First-principles data

cubic CaF2, Li on the Ca site (LiCa) | r²SCAN | d_min(Li–F), q = +1: 1.93 Å | Li dopant offset from the lattice site at q = +1: 0.54 Å | d_min(Li–F), q = 0: 2.00 Å | Li dopant offset from the lattice site at q = 0: 0.47 Å | d_min(Li–F), q = -1: 2.04 Å | Li dopant offset from the lattice site at q = -1: 0.60 Å